{"compound": "hexagonal Ir3Ti4(0001)", "space_group": "P63/m", "system": "11.0 Å film", "method": "r²SCAN", "surface formation energy [J/m2]": 2.3}